Simulation summary

monoclinic (P21/c) ZrO2 with Mg on 3.12% of the cation sites and compensating vacancies on 1.56% of the O sites, clamped to the polar phase's (111) plane at +2% biaxial strain, in its own lowest orientation, one quasi-random Zr31MgO63 cell by DFT-LDA (remark: not checked against measurements) → shortest lattice parameter of the pseudocubic cell 4.924 Å, bpc (apc ≤ bpc ≤ cpc) 5.076 Å, longest pseudocubic lattice parameter 5.289 Å
Pca2₁ ZrO2 with 3.12% Ba on cation sites, compensated by vacancies on 1.56% of O sites, clamped to the polar phase's (111) plane at +3% biaxial strain, in its own lowest orientation, one quasi-random Zr31BaO63 cell by GGA-PBEsol (remark: not checked against measurements) → shortest lattice parameter of the pseudocubic cell 5.118 Å, bpc (apc ≤ bpc ≤ cpc) 5.143 Å, longest pseudocubic lattice parameter 5.342 Å
Hf0.5Zr0.5O2 with the monoclinic P21/c structure, Mg acceptors on 3.12% of the cation sublattice, O-site vacancies (1.56%) providing charge compensation, clamped to the polar phase's (111) plane at +2% biaxial strain, in its own lowest orientation, one quasi-random Zr16Hf15MgO63 cell by r²SCAN (remark: not checked against measurements) → shortest lattice parameter of the pseudocubic cell 4.973 Å, bpc (apc ≤ bpc ≤ cpc) 5.132 Å, longest pseudocubic lattice parameter 5.328 Å
aluminum and germanium co-doped monoclinic Hf0.5Zr0.5O2 (P21/c) on 6.25% and 3.12% of cation sites respectively, with 1.56% of O sites vacant for charge compensation, stress-free, one quasi-random Zr15Hf14Al2GeO63 cell by DFT-LDA (remark: not checked against measurements) → shortest lattice parameter of the pseudocubic cell 5.039 Å, bpc (apc ≤ bpc ≤ cpc) 5.105 Å, longest pseudocubic lattice parameter 5.244 Å